Compound & Symmetry & System & Method & Work function Φ [eV] \\
\hline
AsCoTi & Pnma & (010) facet, t$_{film}$ = 3.7 Å & r2SCAN+rVV10 & 4.5 \\